Simulation summary

compound	system	functional	remark	result
H abstraction from CH₃OH* forming CH₃O* and H* on Ir(211) functionalized with 1.6 acac per nm²	1.82 nm² cell, acac: acetylacetonate	harmonic transition-state theory on RPBE//rev-vdW-DF2	the layer has a lower arrangement that the search missed; the barrier may be too high, as the path starts above the reactants' lowest state; the search may have missed a lower arrangement of the layer	200 °C forward rate constant, log10(k/s⁻¹) 9.0; 300 °C forward rate constant, log10(k/s⁻¹) 9.7; 400 °C forward rate constant, log10(k/s⁻¹) 10.3; common logarithm of the rate constant of the back reaction in s⁻¹ per site, at 300 °C and unit coverages 3.6
decomposition of adsorbed (CH₃)₃CNH₂ to adsorbed (CH₃)₃CNH and adsorbed H on aluminum-terminated Al₃Ta(110) with 17.2 preadsorbed aluminum atoms per square nanometer	surface cell area 1.4 nm²	harmonic transition-state theory on optB88-vdW//rev-vdW-DF2	the same calculation in rev-vdW-DF2 missed its lab check on clean surfaces' barriers	200 °C forward rate constant, log10(k/s⁻¹) 3.4; 300 °C forward rate constant, log10(k/s⁻¹) 5.2; 400 °C forward rate constant, log10(k/s⁻¹) 6.4; common logarithm of the rate constant of the back reaction in s⁻¹ per site, at 300 °C and unit coverages 0.4; log10 of the reactive sticking coefficient at 300 °C -3.3
surface reaction COOH* → CO* + OH* on C54 TiSi₂(131) (Si/Ti termination, a < b < c setting)	-	harmonic transition-state theory on RPBE//rev-vdW-DF2	-	200 °C forward rate constant, log10(k/s⁻¹) 9.3; 300 °C forward rate constant, log10(k/s⁻¹) 10.1; 400 °C forward rate constant, log10(k/s⁻¹) 10.7; common logarithm of the rate constant of the back reaction in s⁻¹ per site, at 300 °C and unit coverages -3.8
Al(CH₃)ClI* dissociating to Al(CH₃)Cl* + I* on Al/Cu-terminated η2-CuAl(001) (b < c < a)	-	harmonic transition-state theory on r2SCAN+rVV10//rev-vdW-DF2	the same calculation in rev-vdW-DF2 missed its lab check on barriers	200 °C forward rate constant, log10(k/s⁻¹) 7.1; 300 °C forward rate constant, log10(k/s⁻¹) 8.1; 400 °C forward rate constant, log10(k/s⁻¹) 8.8; common logarithm of the rate constant of the back reaction in s⁻¹ per site, at 300 °C and unit coverages 9.6; log10 of the reactive sticking coefficient at 300 °C 0.0
reaction Rh(hfac)(CO)2* + O* → Rh(hfac)(CO)* + CO2* on Rh(111) precovered with 7.6 O per nm²	1.57 nm² cell, hfac: hexafluoroacetylacetonate	harmonic transition-state theory on optB88-vdW//rev-vdW-DF2	the same calculation in rev-vdW-DF2 missed its lab check on clean surfaces' barriers; the layer rearranges into a higher form than its reference, and a lower one may exist; the layer has a lower arrangement that the search missed; the search may have missed a lower arrangement of the layer; the barrier may be too low, as DFT didn't follow the whole path; DFT didn't follow the whole path; may be too fast, as any rise to the separated fragments isn't counted	log10 of the forward rate coefficient in s⁻¹ per surface site at 200 °C, for unit coverages of the reactants -0.9; log10 of the forward rate coefficient in s⁻¹ per surface site at 300 °C, for unit coverages of the reactants 1.5; log10 of the forward rate coefficient in s⁻¹ per surface site at 400 °C, for unit coverages of the reactants 3.2
decomposition of adsorbed N(CH₃)₂ to adsorbed CH₃NCH₂ and adsorbed H on silicon-terminated Mo₃Si(110) with 11.8 preadsorbed silicon atoms per square nanometer	surface cell area 1.35 nm²	harmonic transition-state theory on rev-vdW-DF2	this method missed its lab check on clean surfaces' barriers; the surface itself rearranges; the barrier may be too low, as DFT didn't follow the whole path	200 °C forward rate constant, log10(k/s⁻¹) -2.3; 300 °C forward rate constant, log10(k/s⁻¹) 0.2; 400 °C forward rate constant, log10(k/s⁻¹) 2.0; common logarithm of the rate constant of the back reaction in s⁻¹ per site, at 300 °C and unit coverages 1.0
reaction Al(CH₃)₃I* → Al(CH₃)₃* + I* on Al-terminated D023-ZrAl₃(110)	-	harmonic transition-state theory on r2SCAN+rVV10//rev-vdW-DF2	the same calculation in rev-vdW-DF2 missed its lab check on barriers; an adsorbate has partly split; only an estimate, as no saddle converged	200 °C forward rate constant, log10(k/s⁻¹) 11.5; 300 °C forward rate constant, log10(k/s⁻¹) 11.8; 400 °C forward rate constant, log10(k/s⁻¹) 12.0
elementary step H₂* → 2 H* on the Si-terminated (112) surface of tetragonal WSi₂ bearing 12.1 preadsorbed O per nm²	surface cell area 1.24 nm²	harmonic transition-state theory on RPBE//rev-vdW-DF2	the surface itself rearranges; the barrier may be too high, as the path starts above the reactants' lowest state; the layer rearranges into a higher form than its reference, and a lower one may exist; may include a further rebuilding of the surface	200 °C forward rate constant, log10(k/s⁻¹) -0.1; 300 °C forward rate constant, log10(k/s⁻¹) 1.7; 400 °C forward rate constant, log10(k/s⁻¹) 3.0
SiH₂I₂* scission to SiHI₂* + H* on Si-terminated PtSi (011) (axis convention b < a < c) precovered by 15.8 Si nm⁻²	surface cell area 1.58 nm²	harmonic transition-state theory on RPBE//rev-vdW-DF2	the search may have missed a lower arrangement of the layer; the reactant is unbound in this method, so this means little	200 °C forward rate constant, log10(k/s⁻¹) 7.5; 300 °C forward rate constant, log10(k/s⁻¹) 8.3; 400 °C forward rate constant, log10(k/s⁻¹) 9.0
loss of one H atom from adsorbed (CH₃)₃CNH₂ to the Ru(0001) surface, leaving CH₃C(CH₂)(CH₃)NH₂* and H*, at a CH₃ precoverage of 5.9 per nm²	surface cell area 1.02 nm²	harmonic transition-state theory on RPBE//rev-vdW-DF2	may be too fast, as any rise to the separated fragments isn't counted; the reactant is unbound in this method, so this means little	200 °C forward rate constant, log10(k/s⁻¹) 3.4; 300 °C forward rate constant, log10(k/s⁻¹) 5.0; 400 °C forward rate constant, log10(k/s⁻¹) 6.1
reaction CoCl₂* → CoCl* + Cl* on Al/Co-terminated CoAl(110) precovered with 6.6 Cl per nm²	surface cell area 0.91 nm²	harmonic transition-state theory on rev-vdW-DF2	this method missed its lab check on clean surfaces' barriers; the saddle has no imaginary mode on a rigid slab	200 °C forward rate constant, log10(k/s⁻¹) 6.4; 300 °C forward rate constant, log10(k/s⁻¹) 7.5; 400 °C forward rate constant, log10(k/s⁻¹) 8.2; common logarithm of the rate constant of the back reaction in s⁻¹ per site, at 300 °C and unit coverages 9.4; base-10 logarithm of the reaction probability per incident gas molecule at 300 °C, if not blocked by the layer 0.0
PH* → H* + P* on Co/Si-terminated CoSi₂(110)	-	harmonic transition-state theory on r2SCAN+rVV10//rev-vdW-DF2	the same calculation in rev-vdW-DF2 missed its lab check on barriers	200 °C forward rate constant, log10(k/s⁻¹) 10.4; 300 °C forward rate constant, log10(k/s⁻¹) 11.0; 400 °C forward rate constant, log10(k/s⁻¹) 11.4; common logarithm of the rate constant of the back reaction in s⁻¹ per site, at 300 °C and unit coverages 6.2
*AlH₂I → *AlH₂ + *I on NiAl(100) (Al-terminated)	-	harmonic transition-state theory on r2SCAN+rVV10//rev-vdW-DF2	the same calculation in rev-vdW-DF2 missed its lab check on barriers	200 °C forward rate constant, log10(k/s⁻¹) 11.1; 300 °C forward rate constant, log10(k/s⁻¹) 11.3; 400 °C forward rate constant, log10(k/s⁻¹) 11.5; common logarithm of the rate constant of the back reaction in s⁻¹ per site, at 300 °C and unit coverages 8.0; log10 of the reactive sticking coefficient at 300 °C 0.0
formation of cyclo[C(CH₂)CHCHCHCH]* and O* from cyclo[C(CH₂O)CHCHCHCH]* on the Pt(111) facet	-	harmonic transition-state theory on r2SCAN+rVV10//rev-vdW-DF2	the same calculation in rev-vdW-DF2 missed its lab check on barriers	200 °C forward rate constant, log10(k/s⁻¹) 3.2; 300 °C forward rate constant, log10(k/s⁻¹) 5.0; 400 °C forward rate constant, log10(k/s⁻¹) 6.3; common logarithm of the rate constant of the back reaction in s⁻¹ per site, at 300 °C and unit coverages -0.8
Al(CH₂CHCH₂)I(a) → AlI(a) + CH₂CHCH₂(a) at the Al-terminated Ni₂Al₃(10-11) surface	-	harmonic transition-state theory on r2SCAN+rVV10//rev-vdW-DF2	the same calculation in rev-vdW-DF2 missed its lab check on barriers	200 °C forward rate constant, log10(k/s⁻¹) 4.3; 300 °C forward rate constant, log10(k/s⁻¹) 5.9; 400 °C forward rate constant, log10(k/s⁻¹) 7.1; common logarithm of the rate constant of the back reaction in s⁻¹ per site, at 300 °C and unit coverages 4.6
decomposition of adsorbed SiH₂F to adsorbed SiHF and adsorbed H on silicon-terminated HfSi(210) (indexed with b < c < a)	-	harmonic transition-state theory on optB88-vdW//rev-vdW-DF2	the same calculation in rev-vdW-DF2 missed its lab check on barriers	200 °C forward rate constant, log10(k/s⁻¹) 10.8; 300 °C forward rate constant, log10(k/s⁻¹) 11.3; 400 °C forward rate constant, log10(k/s⁻¹) 11.6; common logarithm of the rate constant of the back reaction in s⁻¹ per site, at 300 °C and unit coverages 11.4